Calculated properties

## bare Pt(111), ordered monolayer of the alkyne C10H18 (R-C≡CH → RCC* + ½ H2, R = octyl)
rev-vdW-DF2 results
remark: not checked against measurements; a small difference, which magnifies errors
incremental reaction energy per added molecule (3.75 → 4.28 nm⁻², negative if exothermic): -1.2 eV
incremental reaction energy per added molecule (4.28 → 5.00 nm⁻², negative if exothermic): -2.0 eV

## N_O near the a-HfO2/a-InGaZn4O7 interface, 2.7 Å from interface 1 on the amorphous InGaZn4O7 side
r²SCAN results
remark: one site in one model; the glass itself may hold the carrier; includes a wider rearrangement of the stack; an unsure charge correction; its depth differs with its charge; the same calculation in HSE06 missed its lab check
defect level (+5/+4) above EV of a-InGaZn4O7: 0.86 eV
defect level (+4/0) above EV of a-InGaZn4O7: 1.17 eV
defect level (+4/-1) above EV of a-InGaZn4O7: 1.17 eV